DFT results

* Ca3ZnGa2 [Cmmm, no. 65]: r²SCAN elastic constant C44 42.4 GPa, elastic constant C55 42.7 GPa, elastic constant C66 12.9 GPa
* ZrPtZn5 [P4/mmm, no. 123]: r²SCAN spectral width of the indefinite-permittivity range 0.00 eV, average imaginary part of the interband relative permittivity (800–2500 nm) 25
* La3Zn2Al7 [R-3m]: r²SCAN L* 84, a* (CIELAB colour) 0.00, colour coordinate b* 1, colour coordinate C* (CIELAB) 1
* CaMgIn2 [Pnma, no. 62]: r²SCAN spectral width of the indefinite-permittivity range 0.00 eV, average imaginary part of the interband relative permittivity (800–2500 nm) 40
* Sb2As [C2/m]: r2SCAN+rVV10 average Sb Bader charge 0.18 e, average As Bader charge -0.37 e
* CsRuS2 [C2/m, no. 12]: r2SCAN+rVV10 electron DOS mass mde 7.5 mₑ, effective conduction band density of states (300 K) 5.1e+20 per cm³, energy separation to the next conduction band of the same spin 0.44 eV, hole effective mass 3.6 mₑ, density-of-states mass md* for holes 7.3 mₑ, 300 K effective density of valence-band states NV 4.9e+20 per cm³
* TiNbMn [I4mm]: r²SCAN average volume per atom 14.9 Å³ per atom
* Ta2Ni3Ga [P6_3/mmc, no. 194]: r²SCAN Vzz(Ta) -4.46 ×10²¹ V/m², EFG asymmetry parameter η at the Ta site 0.00, magnitude of the Ta quadrupole coupling constant 342 MHz, frequency of the uppermost Ta NQR line 73.2 MHz, Vzz(Ni) -1.15 ×10²¹ V/m², EFG asymmetry parameter η at the Ni site 0.64